Computed values

| Compound | Case | Functional | Remark | Result |
|---|---|---|---|---|
| isolated neutral S–Au atom pair | b = 0 trajectory on the lowest electronic state found, as a function of relative translational energy | scalar-relativistic CCSD(T) | not checked against measurements | closest-approach distance at 1000 eV 0.599 Å |
| an isolated pair of neutral Tc and Sn atoms | lowest electronic state found, head-on collision, by centre-of-mass energy | scalar-relativistic CCSD(T) | not checked against measurements | closest-approach distance at 10 eV 1.733 Å; closest-approach distance at 30 eV 1.503 Å; closest-approach distance at 100 eV 1.212 Å |